When Ba$_3$Mg$_2$(101) surface [P4/mmm, No. 123] (d$_{slab}$ = 4.2 Å) is calculated with DFT-LDA (remark: doubtful), the WF is 1.3 eV.

When Al$_4$Fe$_3$ [C2/m, No. 12] is calculated with HISS, the density of states within about 0.4 eV of the Fermi energy is 0.189 states/eV per atom, the spin polarization near the Fermi level is -10.83 % and the largest atomic spin magnetic moment is 2.760 Bohr magnetons.

When Pb$_4$SSe$_2$Te [R3m, No. 160] is calculated with PET-OMat-S (machine-learned potential), the E$_f$ is -0.5 eV atom⁻¹.

We ran M06-SX on Cd$_3$MgO$_8$Sn$_2$ [Pm, No. 6] and found that its theoretical largest E$_g$ near the Fermi energy is 2.909 eV and its theoretical energy of the lowest unoccupied state relative to the highest occupied state is 2.909 eV.

We ran AM05 on a Cu dopant on a Ni site (Cu$_{Ni}$) in Al$_3$NiTa$_2$ [R$\bar{3}$m, No. 166] (1 of 4 replaced) and found that its density of states within about 0.4 eV of the Fermi energy is 0.500 states/eV per atom.

We ran HSE12s on the (100) surface of Ga4Al2AsSb5 [C2] (19.2 Å film) and found that its theoretical energy band gap is 1.1 eV.

We ran vdW-DF-cx on Au$_6$CoGa$_6$Ni$_2$ [R3, No. 146] and found that its density of states within about 0.4 eV of the Fermi energy is 0.496 states/eV per atom.

When a P dopant on an As site (P$_{As}$) (next to 4 Al) in Al$_3$As$_2$GaN$_2$ [P3m1, No. 156] (1 of 8 replaced) is calculated with BEEF-vdW, the density of states within about 0.4 eV of the Fermi energy is 0.112 states/eV per atom.

When Hf substituting for Zr in ZrNb2CN2 [P-3m1] (1 in 4) is calculated with mBEEF (remark: doubtful: it includes the strain energy of another functional's geometry), the substitutional energy is 0.0 eV.

We ran SevenNet-0 (machine-learned potential) on CNO$_2$Sc$_4$ [I4/mmm, No. 139] and found that its volume is 12 A^3/atom.

We ran r²SCAN+rVV10 on a neutral Fe monovacancy (V$_{Fe}$) (11-fold site) in Al$_5$Fe$_{10}$Ga [C2, No. 5] (calculated in a cell of 32 atoms) (remark: doubtful: the cells may differ in a second way, such as a distortion that only some of them made, so their differences needn't come from the stated change) and found that its density of states within about 0.4 eV of the Fermi energy is 0.477 states/eV per atom, its spin polarization near the Fermi level is -40.39 %, its net spin magnetic moment per cell is 46.53 Bohr magnetons and its largest atomic spin magnetic moment is 2.771 Bohr magnetons.

When neutral interstitial He (He$_{i}$) in Cl$_3$Pu [P6$_3$/m, No. 176] (calculated in a cell of 24 atoms) is calculated with GGA-PBEsol, the net spin magnetic moment per cell is 30 Bohr magnetons and the largest atomic spin magnetic moment is 4.734 Bohr magnetons.

When Ti$_3$W$_4$ [Fmm2, No. 42] is calculated with GGA-PBEsol, the density of states within about 0.2 eV of the Fermi energy is 1.189 states/eV per atom.

When Al$_2$CaZn$_2$ [I4/mmm, No. 139] is calculated with vdW-DF2, the density of states within about 0.4 eV of the Fermi energy is 0.356 states/eV per atom.

We ran HSE on AuLaYZn(110) surface [P4mm, No. 99] (d$_{slab}$ = 10.2 Å) and found that its WF is 3.2 eV.

We ran PBEsol+D3(BJ) on a neutral P vacancy (site 1 of 4) in In2GaP3 [R3] (24-atom cell, from the pure elements) (remark: doubtful: it includes the strain energy of another functional's geometry) and found that its formation energy is 2.3 eV.

When La$_2$Mg$_2$NSb$_2$ [I4/mmm, No. 139] is calculated with PET-OMAD-S (machine-learned potential), the elastic modulus C$_{44}$ is 6.06 GPa, the VRH Poisson's ratio is 0.351, the polycrystalline longitudinal elastic wave velocity v$_l$ is 3.932 km s⁻¹, the aggregate shear-wave velocity V$_S$ is 1.884 km s⁻¹ and the θ$_D$^el is 220.6 K.

We ran CAM-B3LYP on As$_7$In$_8$Sb [R3, No. 146] (remark: doubtful) and found that its theoretical largest E$_g$ near the Fermi energy is 1.130 eV and its theoretical energy of the lowest unoccupied state relative to the highest occupied state is 1.130 eV.

When a C dopant on a Ge site (C$_{Ge}$) (site 2 of 7) in Ge$_7$Si$_5$Sn$_2$ [P1, No. 1] (1 of 14 replaced) is calculated with HSE, the substitutional energy is 1.5 eV.

We ran rev-vdW-DF2 on a neutral Ta-on-Mo antisite defect (Ta$_{Mo}$) (next to 3 Mo, 2 Ta and 3 W) in Mo$_4$Ta$_4$W$_3$ [C2/m, No. 12] (calculated in a cell of 44 atoms) and found that its density of states within about 0.4 eV of the Fermi energy is 0.565 states/eV per atom.

In experiments on GaSe (ε), the band gap is 2.0 eV (298 K, direct). We ran DD-r²SCANH on GaSe [Amm2, No. 38] and found that its theoretical energy band gap is 2.1 eV.

When a neutral As monovacancy (V$_{As}$) (site 2 of 2) in Al$_5$As$_2$GaSb$_4$ [P3m1, No. 156] (vs. pure elements, 48 atoms/cell) is calculated with PET-OMat-S (machine-learned potential), the formation energy is 3.7 eV.

We ran GGA-PBEsol on a Bi dopant on a Sn site (Bi$_{Sn}$) in RhSn$_2$ [I4/mcm, No. 140] (1 of 16 replaced) and found that its substitutional energy is 0.6 eV.

When a Se dopant on a S site (Se$_{S}$) in PtSSb [P2$_1$3, No. 198] (1 of 8 replaced) is calculated with GGA-PBEsol, the density of states within about 0.4 eV of the Fermi energy is 0.417 states/eV per atom.